compound, space group, system, functional, remark, result, experimental value
amorphous phase of In-Ga-Zn-O with 5:1:6 cation stoichiometry, -, "In atom (bonded to 6 O at 2.14 to 2.32 Å), defect-free, quenched sample 4", LAK on r2SCAN geometries, "such values missed their lab check, which had only other elements; a learned potential made the glass", ¹¹⁵In NQCC (C_Q) -170 MHz, -
(0001) LaF3 surface, -, "reaction La(C2H5)3* → La vacancy + La(C2H5)3(g) at a top La atom (originally bonded to 9 F), 1.33 nm² cell", ωB97M-V//r2SCAN+rVV10, not checked against measurements, energy to desorb the etch product 4.27 eV, -
ε-TaN(10-11) surface reaction Ta(NH2)F(ad) + H(ad) → Ta(NH2)(ad) + HF(ad) (N termination), -, -, r2SCAN+rVV10//rev-vdW-DF2, the same calculation in rev-vdW-DF2 missed its lab check; freeing the products takes more than this barrier; a much lower path may exist; a reactant or product has no intact minimum, activation energy E_a (reference: reactants adsorbed separately) 3.58 eV, -
perovskite TbScO3, -, "stress-free, space group Pnma, pseudocubic axes a ≤ b ≤ c", PBEsol on r2SCAN+rVV10 geometries, this method missed its lab check, electronic contribution to the permittivity along a 4.90; b-axis optical permittivity 4.90; ε_∞ along c 4.64, -
body-centered cubic V, -, -, GGA-PBEsol, -, lattice constant a 2.959 Å, "a = 3.028 Å (contains 0.038 wt% O and 0.021 wt% N, X-ray diffraction)"
the reaction NHN* → NH* + N* on Rh(211), -, -, harmonic transition-state theory on rev-vdW-DF2, this method missed its lab check on barriers, "log10 of the forward rate constant in s⁻¹ at 200 °C 8.4; log10 of the forward rate constant in s⁻¹ at 300 °C 9.2; log10 of the forward rate constant in s⁻¹ at 400 °C 9.8; log10(k_rev/s⁻¹) at 300 °C, per site at unit coverages 0.8", -
gas-phase reaction Bi(NHMe)3 → BiH(NHMe)2 + HN=CH2, -, -, transition-state theory on r2SCAN-D4//PBE0-D3(BJ), not checked against measurements, log10(k∞/s⁻¹) at 200 °C -4.8; log10(k∞/s⁻¹) at 300 °C -1.7; log10(k∞/s⁻¹) at 400 °C 0.6, -
bare RuAl(110), -, "Br atom (bonded to Si; one of 2 alike) of intact adsorbed SiBr4, coverage 1.00 per nm²", r2SCAN on r2SCAN+rVV10 geometries, "at best metastable, as a reacted form is lower", initial-state Bader charge of Br (no core hole) -0.64 e, -
NaCl-type AlN with Y substituting 8.33% of the cations, -, "stress-free, one quasi-random Al44Y4N48 cell", r2SCAN+rVV10, -, mean q_B(Al) 2.53 e; mean q_B(Y) 1.97 e; mean q_B(N) -2.48 e, -
gallium antimonide (GaSb), F-43m, "glide on (111) with slip vector 1/6[11-2], in the glide set, with 2×10²⁰ free holes per cm³", r²SCAN, not checked against measurements, "unstable SFE with out-of-plane relaxation only 1064 mJ/m²; u_max/u_slip on the γ-line, with relaxation only perpendicular to the slip plane 0.5; ideal shear strength (atoms relaxed only normal to the slip plane) 13.78 GPa; GSFE at full slip (normal relaxation only) 46.1 mJ/m²", -
P segregated to the Rh(111)/Ru(0001) coherent interface, -, "substituting for Rh 1.1 Å from the interface plane, one solute atom per 0.75 nm², matched at 1:1 surface cells, rotated by 0°, Ru strained by -0.6% and -0.6%", r²SCAN, "not checked against measurements; an idealized interface, with no sites tried inside the Ru", energy of the segregated solute minus that of the solute on a substitutional site in bulk Rh 0.30 eV, -
aqueous-phase oxidation of SiH2(OH)-SiH(SiH3)2 (a model cluster for silicon) by HO2⁻ at the Si-Si bond, -, "3 further explicit waters, etchant at 1 mol/L, multistep oxidation", B3LYP-D4/C-PCM, this method missed its lab check, free energy difference at 25 °C between the two points that fix the ωB97M-V barrier (upper minus lower) 43.2 kJ/mol, -